DFT results

Cl/Si(100) at a coverage of 10.2 atoms/nm² (starting from the clean p(2×2) buckled-dimer surface), one impact of a neutral 35 eV Ar atom, normal incidence, aimed at a point 0.1 Å from the middle of the widest gap between the top atoms, trajectory passing 0.29 Å from Cl 1.1 Å below the top and 0.60 Å from Si 3.0 Å below the top, slab at 0 K by r2SCAN molecular dynamics (remark: not checked against measurements; one trajectory, not a mean) → number of the slab's bonds left broken between the atoms that remain, after relaxing 4, number of new bonds in the slab between the atoms that remain, after relaxing 4
uncovered TiN(100) substrate, one impact of a neutral 5 eV F atom, incident along the normal, aimed at a point 0.1 Å from the highest Ti atom, on a line that passes 0.10 Å from Ti 0.2 Å below the top and 0.10 Å from N 2.2 Å below the top, slab at 0 K by r2SCAN molecular dynamics (remark: not checked against measurements; one trajectory, not a mean) → final number of broken substrate bonds 0.00
bare W(100), one impact of a neutral 25 eV He atom, incident along the normal, on a line that passes 0.55 Å from W at the top and 1.49 Å from W 1.5 Å below the top, slab at 0 K by PBEsol molecular dynamics (remark: not checked against measurements; the slab relaxed to another structure in this functional; one trajectory, not a mean) → final number of broken substrate bonds 0.00
β-Si3N4(0001) with 6.0 Si-H and 6.0 NH per nm², one impact of a neutral 50 eV Ar atom, incident along the normal, on a line that passes 0.10 Å from H 0.6 Å above the top and 0.53 Å from N 0.2 Å below the top, slab at 0 K by r2SCAN molecular dynamics (remark: not checked against measurements; a longer run might end differently; one trajectory, not a mean) → number of the slab's bonds left broken between the atoms that remain, after relaxing 4, number of new bonds in the slab between the atoms that remain, after relaxing 4